According to r²SCAN+U, CrScTeO6 in P-31c has a Sc 3d electron count per atom (filled states) of 1.1, a normalized first moment of the occupied Sc 3d projected density of states about the VBM of -3.82 eV, a Cr 3d electron count per atom (filled states) of 4.1, a normalized first moment of the occupied Cr 3d projected density of states about the VBM of -2.08 eV, a Te 5s electron count per atom (filled states) of 0.7 and a normalized first moment of the occupied Te 5s projected density of states about the VBM of -10.12 eV.
According to DFT-r2SCAN, Au2Pd8As in P4/mmm has an As 4p electron count per atom (filled states) of 3.3 and a centre of gravity of the occupied As 4p states with respect to the Fermi energy of -5.17 eV.
At the DFT-r2SCAN level, AlIr2O6 in P321 shows an Al 3p electron count per atom (filled states) of 0.6, a centre of gravity of the occupied Al 3p states with respect to the Fermi energy of -6.06 eV, an Ir 5d electron count per atom (filled states) of 6.6, a centre of gravity of the occupied Ir 5d states with respect to the Fermi energy of -3.78 eV, an O 2p electron count per atom (filled states) of 4.9 and a centre of gravity of the occupied O 2p states with respect to the Fermi energy of -4.79 eV.
According to DFT-r2SCAN, Zn3Ba2 in Immm has a Ba 5p electron count per atom (filled states) of 6.0, a centre of gravity of the occupied Ba 5p states with respect to the Fermi energy of -14.28 eV, a Zn 3d electron count per atom (filled states) of 10 and a centre of gravity of the occupied Zn 3d states with respect to the Fermi energy of -7.27 eV.
According to r²SCAN+rVV10, C32H20Br4N6NiS4 in P-1 has a Ni 3d electron count per atom (filled states) of 8.7, a normalized first moment of the occupied Ni 3d projected density of states about the VBM of -1.91 eV, a C 2p electron count per atom (filled states) of 2.6, a normalized first moment of the occupied C 2p projected density of states about the VBM of -6.57 eV, a N 2p electron count per atom (filled states) of 3.2 and a normalized first moment of the occupied N 2p projected density of states about the VBM of -5.48 eV.
At the DFT-r2SCAN level, Mg2UO10P2 in C2/m shows a U 6d electron count per atom (filled states) of 1.7, a normalized first moment of the occupied U 6d projected density of states about the VBM of -3.69 eV, a U 5f electron count per atom (filled states) of 2.5, a normalized first moment of the occupied U 5f projected density of states about the VBM of -2.06 eV, a P 3p electron count per atom (filled states) of 1.0 and a normalized first moment of the occupied P 3p projected density of states about the VBM of -4.93 eV.
At the DFT-r2SCAN level, Ca3Ni2P3 in Cmcm shows a Ni 3d electron count per atom (filled states) of 8.9, a centre of gravity of the occupied Ni 3d states with respect to the Fermi energy of -2.07 eV, a P 3p electron count per atom (filled states) of 4.4 and a centre of gravity of the occupied P 3p states with respect to the Fermi energy of -3.24 eV.
At the r²SCAN+U+rVV10 level, AuFeBr5 in C2/c shows a Fe 3d electron count per atom (filled states) of 6.0, a centre of gravity of the occupied Fe 3d states with respect to the Fermi energy of -6.39 eV, an Au 5d electron count per atom (filled states) of 9.4, a centre of gravity of the occupied Au 5d states with respect to the Fermi energy of -3.72 eV, a Br 4p electron count per atom (filled states) of 5.4 and a centre of gravity of the occupied Br 4p states with respect to the Fermi energy of -2.60 eV.
According to r²SCAN+rVV10, Ag2YLaSb4 in P4mm has an Ag 4d electron count per atom (filled states) of 9.8, a centre of gravity of the occupied Ag 4d states with respect to the Fermi energy of -4.82 eV, a Sb 5s electron count per atom (filled states) of 1.6, a centre of gravity of the occupied Sb 5s states with respect to the Fermi energy of -9.27 eV, a Sb 5p electron count per atom (filled states) of 3.6 and a centre of gravity of the occupied Sb 5p states with respect to the Fermi energy of -2.66 eV.
According to DFT-r2SCAN, shannonite (Pb2O4C) has an O 2p electron count per atom (filled states) of 4.8 and a normalized first moment of the occupied O 2p projected density of states about the VBM of -2.96 eV.
At the DFT-r2SCAN level, RhCoTe6 in R-3 shows a Te 5p electron count per atom (filled states) of 4.1 and a centre of gravity of the occupied Te 5p states with respect to the Fermi energy of -3.40 eV.
According to r²SCAN+rVV10, Bi2Pt2Ba in I4/mmm has a Bi 6p electron count per atom (filled states) of 3.4 and a centre of gravity of the occupied Bi 6p states with respect to the Fermi energy of -3.37 eV.
According to r²SCAN+U, AmMnSrRaO6 in F-43m has an O 2p electron count per atom (filled states) of 5.0 and a normalized first moment of the occupied O 2p projected density of states about the VBM of -3.03 eV.
At the r²SCAN+rVV10 level, C8H8Br4 in P2_1/c shows a C 2p electron count per atom (filled states) of 3.1, a H 1s electron count per atom (filled states) of 0.7, a normalized first moment of the occupied H 1s projected density of states about the VBM of -5.29 eV, a Br 4p electron count per atom (filled states) of 5.0 and a normalized first moment of the occupied Br 4p projected density of states about the VBM of -2.81 eV.
According to r²SCAN+rVV10, UNa7Se6 in R3 has a U 6d electron count per atom (filled states) of 2.6, a U 5f electron count per atom (filled states) of 2.8, a normalized first moment of the occupied U 5f projected density of states about the VBM of -0.56 eV, a Se 4p electron count per atom (filled states) of 4.9 and a normalized first moment of the occupied Se 4p projected density of states about the VBM of -1.25 eV.
According to DFT-r2SCAN, Au6LaSr2 in P6/mmm has a La 5d electron count per atom (filled states) of 2.1, a centre of gravity of the occupied La 5d states with respect to the Fermi energy of -2.94 eV, a La 4f electron count per atom (filled states) of 0.2, a centre of gravity of the occupied La 4f states with respect to the Fermi energy of -2.48 eV, an Au 5d electron count per atom (filled states) of 9.8 and a centre of gravity of the occupied Au 5d states with respect to the Fermi energy of -4.58 eV.
According to DFT-r2SCAN, K2MgPuO6 in Fm-3m has an O 2p electron count per atom (filled states) of 4.7 and a normalized first moment of the occupied O 2p projected density of states about the VBM of -1.94 eV.
At the DFT-r2SCAN level, Cu4GeP8 in I4_1/a shows a Cu 3d electron count per atom (filled states) of 9.7, a normalized first moment of the occupied Cu 3d projected density of states about the VBM of -2.65 eV, a Ge 4s electron count per atom (filled states) of 1.3, a normalized first moment of the occupied Ge 4s projected density of states about the VBM of -9.67 eV, a Ge 4p electron count per atom (filled states) of 2.5 and a normalized first moment of the occupied Ge 4p projected density of states about the VBM of -5.23 eV.
At the DFT-r2SCAN level, GaZn7Ag4 in P-3m1 shows a Ga 4p electron count per atom (filled states) of 2.6 and a centre of gravity of the occupied Ga 4p states with respect to the Fermi energy of -4.49 eV.
At the DFT-r2SCAN level, In5Sb in Amm2 shows a Sb 5p electron count per atom (filled states) of 3.3 and a centre of gravity of the occupied Sb 5p states with respect to the Fermi energy of -2.82 eV.
At the DFT-r2SCAN level, LaSF in P4/nmm shows a F 2p electron count per atom (filled states) of 5.5 and a normalized first moment of the occupied F 2p projected density of states about the VBM of -5.20 eV.
According to DFT-r2SCAN, CuAg3Se2 in I4_132 has an Ag 4d electron count per atom (filled states) of 9.9, a normalized first moment of the occupied Ag 4d projected density of states about the VBM of -4.11 eV, a Cu 3d electron count per atom (filled states) of 9.7, a normalized first moment of the occupied Cu 3d projected density of states about the VBM of -2.31 eV, a Se 4p electron count per atom (filled states) of 4.9 and a normalized first moment of the occupied Se 4p projected density of states about the VBM of -3.31 eV.
At the DFT-r2SCAN level, Ga2AuPd in P2_1/m shows a Ga 4p electron count per atom (filled states) of 2.1 and a centre of gravity of the occupied Ga 4p states with respect to the Fermi energy of -4.29 eV.
At the DFT-r2SCAN level, Sc6Pt2Ga in Immm shows a Ga 4p electron count per atom (filled states) of 2.9 and a centre of gravity of the occupied Ga 4p states with respect to the Fermi energy of -2.02 eV.
According to r²SCAN+U, Fe3B7O14 in Cc has a Fe 3d electron count per atom (filled states) of 6.0, a normalized first moment of the occupied Fe 3d projected density of states about the VBM of -4.34 eV, a B 2p electron count per atom (filled states) of 1.1, a normalized first moment of the occupied B 2p projected density of states about the VBM of -7.27 eV, an O 2p electron count per atom (filled states) of 5.0 and a normalized first moment of the occupied O 2p projected density of states about the VBM of -4.95 eV.
At the DFT-r2SCAN level, CoYbH3 in Pm-3m shows an Yb 5d electron count per atom (filled states) of 1.8, a normalized first moment of the occupied Yb 5d projected density of states about the VBM of -5.48 eV, an Yb 4f electron count per atom (filled states) of 13.8, a normalized first moment of the occupied Yb 4f projected density of states about the VBM of -0.13 eV, a Co 3d electron count per atom (filled states) of 7.9 and a normalized first moment of the occupied Co 3d projected density of states about the VBM of -2.55 eV.
According to DFT-r2SCAN, In5Rh6Zr in Cmmm has a Zr 4d electron count per atom (filled states) of 2.8, a centre of gravity of the occupied Zr 4d states with respect to the Fermi energy of -3.28 eV, a Rh 4d electron count per atom (filled states) of 8.5, a centre of gravity of the occupied Rh 4d states with respect to the Fermi energy of -2.65 eV, an In 5s electron count per atom (filled states) of 1.0 and a centre of gravity of the occupied In 5s states with respect to the Fermi energy of -6.97 eV.
According to DFT-r2SCAN, AgPdYLa in F-43m has a La 5d electron count per atom (filled states) of 2.4, a centre of gravity of the occupied La 5d states with respect to the Fermi energy of -2.02 eV, a La 4f electron count per atom (filled states) of 0.2, a centre of gravity of the occupied La 4f states with respect to the Fermi energy of -2.01 eV, an Y 4d electron count per atom (filled states) of 1.8 and a centre of gravity of the occupied Y 4d states with respect to the Fermi energy of -2.02 eV.
At the r²SCAN+rVV10 level, CsSe2 in C2/c shows a Cs 5p electron count per atom (filled states) of 6.0, a centre of gravity of the occupied Cs 5p states with respect to the Fermi energy of -8.70 eV, a Se 4p electron count per atom (filled states) of 4.4 and a centre of gravity of the occupied Se 4p states with respect to the Fermi energy of -2.79 eV.
At the DFT-r2SCAN level, Cd2Rb3SbO6 in C2/m shows a Rb 4p electron count per atom (filled states) of 5.9, a normalized first moment of the occupied Rb 4p projected density of states about the VBM of -10.30 eV, a Cd 4d electron count per atom (filled states) of 10, a normalized first moment of the occupied Cd 4d projected density of states about the VBM of -6.42 eV, a Sb 5s electron count per atom (filled states) of 0.7 and a normalized first moment of the occupied Sb 5s projected density of states about the VBM of -7.25 eV.
At the DFT-r2SCAN level, pyrochlore SnPbO3 shows a Pb 6s electron count per atom (filled states) of 1.8, a centre of gravity of the occupied Pb 6s states with respect to the Fermi energy of -6.13 eV, a Pb 6p electron count per atom (filled states) of 1.0, a centre of gravity of the occupied Pb 6p states with respect to the Fermi energy of -2.52 eV, a Sn 5s electron count per atom (filled states) of 0.6 and a centre of gravity of the occupied Sn 5s states with respect to the Fermi energy of -6.06 eV.
At the DFT-r2SCAN level, Al2Ir3La in P6/mmm shows an Al 3p electron count per atom (filled states) of 2.1 and a centre of gravity of the occupied Al 3p states with respect to the Fermi energy of -3.91 eV.